DFT results

1. the gas-phase dissociative ionization e⁻ + SiHF2Cl → SiHF2⁺ + Cl + 2 e⁻: PBE0-D3(BJ)//ωB97X-D3(BJ) (remark: not checked against measurements) 0 K thermochemical limit for the reaction 13.40 eV
2. gas-phase dissociative electron attachment e⁻ + Ti(NH2)3(NMe2) → Ti(NH2)2(NMe2) + NH2⁻: B2GP-PLYP-D3(BJ)//ωB97X-D3(BJ) (remark: not checked against measurements) 0 K thermochemical limit for the reaction 3.16 eV
3. gas-phase dissociative ionization e⁻ + TaCl3(NMe2) → TaCl2(NMe2)⁺ + Cl + 2 e⁻: ωB97M-V//ωB97X-D3(BJ) (remark: not checked against measurements) 0 K thermochemical limit for the reaction 11.12 eV
4. dissociative attachment process e + CrOCl4 → O⁻ + CrCl4 in the gas phase: r2SCAN-D4//ωB97X-D3(BJ) (remark: not checked against measurements) 0 K thermochemical limit for the reaction 1.00 eV